First-principles data

According to LDA on r2SCAN+rVV10 geometries, a wurtzite GaN(0001) capacitor with short-circuited Mo(110) electrodes (8-cation-layer monodomain film, abrupt interfaces, body-centered cubic molybdenum strained to match) (remark: the same calculation in r2SCAN+rVV10 missed its lab check; a band edge is near the Fermi level in r2SCAN+rVV10, so carriers may spill into the film; includes any change in the interface's bonding) has an n-type SBH difference between polarization states (away from minus toward the electrode) of -1.06 eV.
At the HSE06 on r2SCAN geometries level, an O atom (bonded to 1 Ga and 2 Zn; 3.28 Å from the defect) at an O vacancy holding one H (charge +1; as H on metal; the missing O was bonded to 1 In, 1 Ga and 1 Zn; nearest metals Zn at 1.7 Å, Ga at 2.0 Å, In at 2.6 Å, Ga at 3.1 Å and Ga at 3.2 Å) in amorphous indium gallium zinc oxide with an atomic ratio of In:Ga:Zn = 1:3:2 (remark: such values missed their lab check; a learned potential made the glass) shows a ¹⁷O C_Q of -3.68 MHz.
At the DD-RSH-CAM level, Cl on Se's site in 2H-MoSe2 in P63/mmc (remark: not converged with the cell's size; this method missed its lab check on levels) shows a ZPL (h⁺ capture at q = 0) of 0.89 eV, a Franck–Condon relaxation energy on hole trapping by the 0 charge state of 0.15 eV, a mean phonon energy ħω for hole capture at q = 0 of 28 meV, a lower limit on the Huang–Rhys factor for hole capture by a center of charge 0 of 5.5, a classical activation barrier to radiationless hole capture at a centre of charge 0 of 0.89 eV and an E_em (radiative h⁺ capture, initial charge 0) of 0.74 eV.
According to r2SCAN meta-GGA, a Zn atom (bonded to 3 O; to 4 O without the defect; 2.58 Å from the defect) at an O vacancy holding two H (charge +2; as one H on metal and a hydroxyl; the missing O was bonded to 2 In and 2 Zn; nearest metals Zn at 1.9 Å, In at 2.2 Å, In at 2.2 Å, Zn at 2.6 Å and Zn at 3.5 Å) in amorphous In-Ga-Zn oxide (In:Ga:Zn = 2:1:1) (remark: not checked against measurements; a learned potential made the glass; without the cell's charged background, about 0.2 eV higher per unit of positive charge; with the core hole its sign may differ) has an initial-state zinc 1s core-electron binding energy minus its mean value in the film without defects of 1.12 eV and a Zn 1s binding energy shift without final-state effects, relative to the same atom in the absence of the defect of 0.93 eV.